First-principles data

At the BLYP level, a neutral sulfur vacancy (VS) (next to 2 Ag and 3 Cr) in monoclinic TaCr3Ag2S8 [P2/m] (28-atom supercell, referenced to the pure elements) (remark: not the ground state; doubtful: it includes the strain energy of another functional's geometry) shows a ΔEf of 1.25 eV.
According to GGA-PBEsol, trigonal InHgCsCl6 (11-20) [P312] (slab thickness = 6.8 Å) has a valence band maximum below the vacuum level of 7.49 eV.